Calculated properties

formula & system & functional & remark & oxygen 1s ionisation energy referred to the adsorbate-free surface's vacuum level after calibration against a single measured line [eV] & binding energy offset of the oxygen 1s photoemission peak from the substrate's own peak [eV] \\
\hline
α-cristobalite SiO2(101) with 4.9 single silanols per nm² & surface O atom (bonded to Si, and to Mg of the adsorbate; 0.3 Å below the adsorbate-free surface's top heavy atom) beside the adsorbed product of the step O-Mg(C5H5)* + NH3 → O-Mg(NH2)* + CpH (earlier: MgCp2 binds at O-H and loses Cp as CpH), coverage 0.61 per nm² & PBEsol ΔSCF on r2SCAN+rVV10 geometries & its lab check passed, but had no case like this; the product may have lower forms & 536.41 & -1.53 \\